Task: estimate the HSE06+D3 result for PbBi2Te2Se2 [#166].
Answer: formation energy -0.41 eV per atom

Q: What does r²SCAN give for LaNiGa2 [#141]?
A: The formation energy is -0.67 eV per atom.